WMoO4 [R3m]; rVV10; bulk modulus B$_0$: 108 GPa